We ran DFT-r2SCAN on an O atom (bonded to 2 In and 1 Zn; 3.61 Å from the defect) at interstitial H (charge +1; as a hydroxyl; nearest metals Ga at 2.4 Å, In at 2.5 Å, Ga at 2.5 Å, Zn at 2.6 Å and Ga at 2.9 Å) in amorphous In-Ga-Zn oxide (In:Ga:Zn = 2:2:1) (remark: such values missed their lab check; a learned potential made the glass) and found that its ¹⁷O quadrupole coupling constant (C_Q) is 6.25 MHz and its electric field gradient asymmetry parameter is 0.39. We ran DFT-r2SCAN on a Ga atom (neighbours O at 1.86, 1.87 and 1.87 Å; H at 1.53 Å; nearest metal Ga at 2.95 Å; 1.53 Å from the defect) at an O vacancy holding one H (charge 0; as H on metal; the missing O was bonded to 3 Ga; nearest metals Ga at 1.8 Å, Ga at 2.0 Å, Ga at 2.1 Å, Ga at 3.2 Å and Ga at 3.4 Å) in amorphous form of Ga$_{2}$O$_{3}$ (remark: not checked against measurements; a learned potential made the glass; this method's Ga and In couplings were 30 to 70% too small in two measured radicals; the isotropic part lacks core polarization; this form is never the stable one in HSE06) and found that its a$_{iso}$ for ⁶⁹Ga is 220 MHz, its ⁶⁹Ga hyperfine tensor principal component with the smallest absolute value is 208 MHz, its intermediate-magnitude principal value of the ⁶⁹Ga hyperfine tensor is 209 MHz and its largest-magnitude principal value of the ⁶⁹Ga hyperfine tensor is 244 MHz. We ran DFT-PBEsol on Na and Sc co-doped wurtzite ZnO (4.17% and 4.17% of cation sites, respectively) (stress-free, Zn$_{44}$Na$_{2}$Sc$_{2}$O$_{48}$ SQS supercell, one configuration, monodomain) (remark: the same calculation in r2SCAN+rVV10 missed its lab check) and found that its piezoelectric coefficient d$_{33}$ is 14.5 pm/V, its piezoelectric coefficient d$_{31}$ is -6.9 pm/V, its piezoelectric coefficient d$_{15}$ is -13.2 pm/V and its thin-film piezoelectric coefficient d33,f along c, substrate-clamped is 6.89 pm/V. When the reaction SiH3CH3(g) + H* → SiH2CH3* + H2(g) (exchange with a surface group; the molecule's Si atom gives one of its own H atoms to the leaving group, and takes the surface's) at a surface Si atom on H-passivated Si(110) (in-plane supercell area of 1.25 nm²) is calculated with transition-state theory on r2SCAN+rVV10 (remark: not checked against measurements; a lower path may exist), the base-10 logarithm of the forward reaction rate (s⁻¹ per vacant site) for the gaseous reactant at 1 Torr and 400 °C is -13.4, the base-10 logarithm of the forward reaction rate (s⁻¹ per vacant site) for the gaseous reactant at 1 Torr and 600 °C is -9.3, the base-10 logarithm of the forward reaction rate (s⁻¹ per vacant site) for the gaseous reactant at 1 Torr and 800 °C is -6.7, the base-10 logarithm of the forward reaction rate (s⁻¹ per vacant site) for the gaseous reactant at 1 Torr and 1000 °C is -4.8 and the base-10 log of the elementary-step rate constant, in s⁻¹, from the adsorbed initial state at 400 °C is -5.0. When In on Rh's site at the 1/2⟨110⟩ edge dislocation in Rh [Fm-3m] (Burgers vector 1/2⟨110⟩, line along ⟨112⟩, glide plane (111), one defect per 9.3 Å of line) is calculated with DFT-PBEsol (remark: the same calculation in r2SCAN missed its lab check in other metals), the binding energy to the dislocation (positive = attractive) is 0.72 eV. When an O atom (bonded to 3 In and 1 Zn; 3.54 Å from the defect) at an O vacancy (charge 0; the missing O was bonded to 2 In and 1 Ga; nearest metals Ga at 1.6 Å, In at 1.8 Å, In at 2.4 Å, Ga at 3.3 Å and Zn at 3.4 Å) in amorphous InGaZnO$_{4}$ cooled from the melt at 3 K/ps is calculated with DFT-r2SCAN (remark: not checked against measurements; a learned potential made the glass; with the core hole its sign may differ), the O 1s BE shift (initial state only) vs. mean O BE of the defect-free film is 0.03 eV and the initial-state ΔBE(O 1s) vs. the same atom without the defect is -0.12 eV. We ran optB86b-vdW on a 5-layer stack of WS2 in AbA CaC BcB CaC AcA stacking (stacking order: bottom → top, anions: uppercase) (remark: not checked against measurements) and found that its ΔV (electrostatic potential averaged over atomic sites, layer 2 − layer 1, counted from the bottom) is 64.4 mV, its ΔV (electrostatic potential averaged over atomic sites, layer 3 − layer 2, counted from the bottom) is 57.3 mV, its ΔV (electrostatic potential averaged over atomic sites, layer 4 − layer 3, counted from the bottom) is -57.4 mV and its ΔV (electrostatic potential averaged over atomic sites, layer 5 − layer 4, counted from the bottom) is -7.9 mV. We ran r2SCAN with half a core hole on an O atom (neighbours Zn at 2.05 Å (which has 4 O), Zn at 2.05 Å (4 O), Zn at 2.13 Å (3 O), In at 2.16 Å (5 O); 1.91 Å from the defect) at an O vacancy (charge 0; the missing O was bonded to 1 In and 3 Zn; nearest metals Zn at 1.4 Å, Zn at 1.8 Å, In at 2.0 Å, Zn at 2.5 Å and Zn at 3.1 Å) in amorphous In-Zn-O with In:Zn = 1:3 (remark: such values missed their lab check; a learned potential made the glass; the structure isn't a minimum in HSE06) and found that its O K-edge absorption onset shift relative to the same atom without the defect is -1.02 eV and its O K-edge NEXAFS centroid shift referenced to the same atom without the defect is -0.29 eV. We ran DFT-HSE06 on O adatom on free-standing monolayer h-BN (remark: such sites, shapes and spins missed their lab check) and found that its total spin magnetization for charge state +1 is 1 Bohr magnetons, its shortest O–B bond length, charge state +1 is 1.36 Å, its Q$_{B}$(O) at q = +1 is -1.61 e, its total spin magnetization for charge state 0 is 0.0 Bohr magnetons, its shortest O–B bond length, charge state 0 is 1.44 Å and its Q$_{B}$(O) at q = 0 is -0.86 e. We ran r2SCAN+rVV10 on hydroxyl-covered MgO(111) with a starting bridging OH coverage of 13.1 nm⁻², after HF adsorption to 6.6 nm⁻² (surface area of 0.92 nm² per cell) (remark: a rebuilt layer, which a real surface needn't reach) and found that its avg. Bader partial charge, added F on 3 Mg is -0.91 e and its d(F-Mg), mean for added F bonded to 3 Mg is 1.994 Å. When antipolar orthorhombic (Pbca) Hf0.5Zr0.5O2 with Sc on 6.25% of the cation sites and compensating vacancies on 1.56% of the O sites (clamped to the polar phase's (001) plane at -3% biaxial strain, in its own lowest orientation, one quasi-random Hf15Zr15Sc2O63 cell) is calculated with HSE06 on r2SCAN+rVV10 geometries (remark: not checked against measurements), the film energy relative to the polar orthorhombic phase (Pca2_1) film is -83.7 meV per formula unit. When interstitial F at the Σ3 (111)[1-10] symmetric tilt grain boundary in CsCl-type RuAl (3.24 solute atoms per nm²) is calculated with DFT-r2SCAN, the minimum F-Al distance is 2.04 Å, the net atomic charge of the F solute from Bader analysis is -0.96 e and the grain boundary expansion relative to the clean boundary, measured along the boundary normal is 0.07 Å. We ran B2GP-PLYP-D3(BJ)//ωB97X-D3(BJ) on the gas-phase ion-pair formation e⁻ + Ir(acac)(chd) → Ir(acac)⁻ + chd⁺ + e⁻ (acac: acetylacetonato, chd: 1,3-cyclohexadiene) (remark: not checked against measurements; a ground state's spin is unsure) and found that its thermochemical onset at 0 K is 11.98 eV. We ran ωB97X-D3(BJ) on the transition state of the gas-phase ligand exchange MoH2Cp2 + AlCl3 → MoHCp2Cl + AlHCl2 (on the singlet potential energy surface) and found that its absolute frequency of the imaginary mode is 346 cm^-1, its d(Mo–Al) of the additional bond between the reactants is 3.48 Å, its Mayer bond order for the additional inter-reactant Mo-Al bond is 0.13 and its Hirshfeld fragment charge (first reactant) is 0.46 e. When AlHI/Al$_{3}$Sc(111) with mixed Al/Sc termination is calculated with optB88-vdW//rev-vdW-DF2 (remark: the same calculation in rev-vdW-DF2 missed its lab check), the formation energy relative to Al(s) and HI(g) is -2.08 eV. When the gas-phase reaction GaCl2(OSiH3) → GaCl(OSiH3) + Cl is calculated with a collision-limit estimate on ωB97M(2)//PBE0-D3(BJ) (remark: not checked against measurements), the log10 of the upper-bound first-order rate constant (s⁻¹) in the high-pressure limit at 200 °C is -28.2, the log10 of the upper-bound first-order rate constant (s⁻¹) in the high-pressure limit at 300 °C is -20.4 and the log10 of the upper-bound first-order rate constant (s⁻¹) in the high-pressure limit at 400 °C is -14.8. When interstitial H near the interfaces of Hf$_{0.5}$Zr$_{0.5}$O$_{2}$ over SiO$_{2}$ on Si(001) (2.0 Å into the amorphous Hf0.5Zr0.5O2 from interface 3, the second interface of SiO2 with Hf0.5Zr0.5O2, bonded to 1 O at charge +1, bonded to 1 Hf + 1 Zr at charge -1) is calculated with TASK (remark: one site in one model; its depth differs with its charge; the same calculation in HSE06 missed its lab check), the energy of the +1/-1 charge transition level above the valence-band maximum of silicon is 0.04 eV. We ran DFT-HSE06 on Mg on In's site next to a vacancy of In in bixbyite In2O3 [Ia-3] (charge -1, spin 1/2, on the In site with 6 O at a mean 2.18 Å and the In site with 6 O at a mean 2.19 Å, about C1 symmetry, nucleus: O with 1 Mg at 2.15 Å and 3 In at 2.17 to 2.20 Å, 2.78 Å from the atom with the most spin) and found that its isotropic hyperfine parameter a for ¹⁷O is -4.99 MHz, its oxygen-17 anisotropic hyperfine constant b, defined by A∥ = a + 2b is -3.05 MHz, its ¹⁷O quadrupolar coupling constant C$_{Q}$ is 1.85 MHz, its asymmetry parameter η is 0.14, its atomic spin population (Voronoi partitioning) is 0.016 electrons and its l = 0 projected spin population in the atom's PAW sphere is 0.001 electrons. We ran RPBE//rev-vdW-DF2 on the bond scission of adsorbed CH$_{2}$OH that gives HCHO* and H* on ruthenium (10$\bar{1}$5) and found that its activation energy (E$_{a}$) relative to the adsorbed reactant state is 0.68 eV. When a Cl atom (bonded to Ta; accepting an H bond from O; one of 3 alike) of intact adsorbed TaCl5 on am-HfO$_{2}$ with a surface OH concentration of 6.7 per nm² (at a coverage of 0.84/nm²) is calculated with r2SCAN ΔSCF on r2SCAN+rVV10 geometries (remark: not checked against measurements; one small patch, and a learned potential made the glass; a bond of the surface opens), the Cl 2p3/2 XPS peak shift on the binding-energy scale (zero at Cl bonded to Ta in gas-phase TaCl$_{5}$, with its heavy neighbor 2.32 Å away) is -2.56 eV, the initial-state part of the Cl 2p3/2 shift (relative to Cl bonded to Ta in gaseous TaCl5, 2.32 Å from its heavy neighbour) is -1.78 eV and the final-state (screening) part of the Cl 2p3/2 shift (relative to Cl bonded to Ta in gaseous TaCl5, 2.32 Å from its heavy neighbour) is -0.78 eV. We ran RPBE on rescaled rev-vdW-DF2 geometries on inward diffusion of O at the Ru/Si-terminated CsCl-type RuSi(110) surface (the most weakly bound atom of an adsorbed layer of 5.5 O atoms/nm² (4 per cell), with the others left on the surface, from its most stable site on the surface to that 2.15 to 4.3 Å deep) (remark: not checked against measurements; the layer reconstructs the surface, and other reconstructions may be lower) and found that its E$_{a}$ (overall, without ZPE) is 3.85 eV. We ran optB86b-vdW on r2SCAN geometries on C-site Si (Si$_\text{C}$) in trigonal W$_{2}$C [P$\bar{3}$1m] (lowest-energy inequivalent site) (remark: not checked against measurements) and found that its Si impurity formation energy, referenced to bulk Si and diamond is 3.48 eV. When C-site Ca (Ca$_\text{C}$) in 4H-SiC [P6$_{3}$mc] (4H polytype, hexagonal (h) C site, charge -1, 1 unpaired electron, Ca relaxed off the site, no free-carrier scattering, 1e20 defects/cm³, averaged over directions) is calculated with r2SCAN + T-matrix and Boltzmann transport (remark: this method missed its lab check on dopants that give free carriers; the defect's scattering is probably a little low; leaves out scattering by the defect's spin or reorientation; rough, as an atom is too loosely held to be harmonic; its structure depends on the supercell's size), the κ$_{lat}$(200 K) is 226 W/(m·K), the κ$_{lat}$(400 K) is 111 W/(m·K) and the κ$_{lat}$(600 K) is 79.2 W/(m·K). We ran RPBE//rev-vdW-DF2 on the reaction IrH(PF3)4* → Ir(PF3)4* + H* on Ir(111) (remark: no saddle, as the path falls straight to the products; further bonds break past the saddle) and found that its highest energy on the proposed pathway, relative to the vapour-phase reactant is 1.42 eV.